First-principles data

Fm-3m LuN(100) on Fm-3m YN(100) by r²SCAN+rVV10 → separation work 3.00 J/m^2, shortest interatomic distance across the interface 2.36 angstrom, interfacial dipole 0.526 eV
antifluorite K2S (111)/hexagonal WSe2 (0001) interface by r²SCAN+rVV10 → separation work 0.236 J/m^2, shortest interatomic distance across the interface 3.29 angstrom, interfacial dipole -1.02 eV
cubic TiN (100)/trigonal Rb2PtC2 (10-10) interface by r²SCAN+rVV10 (remark: this method failed a lab check: work of separation) → separation work 0.292 J/m^2
rhombohedral RbHoS2 (10-14)/hexagonal WSe2 (0001) interface by r²SCAN+rVV10 → separation work 0.326 J/m^2, shortest interatomic distance across the interface 3.49 angstrom, interfacial dipole -0.308 eV